minrecordite CaZnC2O6, aluminum incorporated on the carbon sublattice, 1 out of 8 by PW91 → total spin moment per cell 1 μ_B, maximum spin magnetic moment on a single atom 0.147 μ_B
rhombohedral LaBiFe2O6 in R3, lead incorporated on the iron sublattice (site 2 of 2), 1 out of 6 by PBE → total spin moment per cell 3.998 μ_B, maximum spin magnetic moment on a single atom 3.722 μ_B
Al3PAs2 in Cm, neutral As vacancy (site 3 of 4), 36-atom cell by PBE → total spin moment per cell 1 μ_B, maximum spin magnetic moment on a single atom 0.053 μ_B
hexagonal ordered Sc0.625Al0.375N in P-6m2, carbon incorporated on the nitrogen sublattice (site 1 of 5), 4.17% C doping by r2SCAN → total spin moment per cell 1 μ_B, maximum spin magnetic moment on a single atom 0.349 μ_B
Ba3SrNb2O9 in P-3m1, K substituting for Ba (12-fold site), 1 in 6 by PBEsol (remark: doubtful: the moment doesn't fit the electron count, so bands are partly filled on this k-mesh) → total spin moment per cell 0.680 μ_B, maximum spin magnetic moment on a single atom 0.107 μ_B
trigonal CdIn2SnO6 in P-3m1, mercury incorporated on the indium sublattice, 12.5% Hg doping by r2SCAN+D3(BJ) (remark: doubtful) → total spin moment per cell 1 μ_B, maximum spin magnetic moment on a single atom 0.147 μ_B
cubic SrTiO3 in Pm-3m, lanthanum incorporated on the strontium sublattice, 1 out of 8 by r2SCAN (remark: doubtful) → total spin moment per cell 0.178 μ_B, maximum spin magnetic moment on a single atom 0.023 μ_B
orthorhombic ordered Ge0.25Si0.75O2 in Pmmm, neutral silicon vacancy (site 2 of 3), calculated in a cell of 36 atoms by PBEsol (remark: doubtful: the moment doesn't fit the electron count, so bands are partly filled on this k-mesh) → total spin moment per cell 3.375 μ_B, maximum spin magnetic moment on a single atom 0.377 μ_B
monoclinic TaNbO5 in P2/m, phosphorus incorporated on the oxygen sublattice (next to 2 Nb), 1 out of 20 by LDA → total spin moment per cell 0.988 μ_B, maximum spin magnetic moment on a single atom 0.574 μ_B
Ge3Si in P3m1, neutral Si vacancy, 36-atom cell by PBEsol (remark: doubtful) → total spin moment per cell 0.245 μ_B, maximum spin magnetic moment on a single atom 0.023 μ_B
matlockite-type BaFCl, neutral fluorine vacancy, calculated in a cell of 24 atoms by r2SCAN → total spin moment per cell 0.999 μ_B, maximum spin magnetic moment on a single atom 0.031 μ_B
MgZn5O6 in P3m1, Ag substituting for Zn (site 2 of 5), 1 in 15 by PBE0 (remark: doubtful) → total spin moment per cell 1 μ_B